Calculations on ordered Mg₀.₅Zn₀.₅Se [P3m1] with DD-RSH-CAM yield a computed minimum direct band gap of 3.305 eV.
With GGA-PBEsol, we obtain for CaSrBaS₃ [C2/m] an average volume per atom of 27 Å³ per atom.